Simulation summary

Task: estimate the r²SCAN result for oxygen interstitial (O_i) in a-InGaZnO₄ quenched at a rate of 270 K/ps (mean over sites) (remark: a learned potential made the glass; not checked against measurements; it may sooner change its charge at most sites; a lower hop is often missed).
Answer: lowest single-hop barrier (charge 0, the O-O bond passes to another pair of O) 1.01 eV